According to r2SCAN+rVV10, Si2H6 on bare C-type (bixbyite) In2O3(111) (coverage 0.56 per nm², intact) (remark: at best metastable, as a reacted form is lower in r2SCAN+rVV10) has a vacuum-level change caused by the adsorbate of -0.10 eV.